DFT results

gaseous BBr3(NHMe2)⁺, doublet, cation of: tribromo(dimethylamine)boron by ωB97X-D3(BJ) -> max. bond angle Br-B-N 115 °